Calculated properties

formula  system  functional  remark  mode kinetic energy fraction on N at 2.01 Å from the defect Li atom (higher value of 2 such neighbors)  kinetic energy distribution (KED) fraction for the more weakly contributing of 2 N atoms located 2.01 Å from the defect Li  fraction of the mode's kinetic energy on one N atom 2.03 Å from the defect Li atom  fraction of the mode's kinetic energy on a nearby Sc atom
gallium nitride  Li–Sc complex (LiGa–ScGa), charge -2, Cs symmetry, local vibrational mode: the 3rd highest of 9, mostly of atoms other than the defect's Li  r2SCAN  may lie within the host's longitudinal optical band  0.28  0.25  0.13  0.02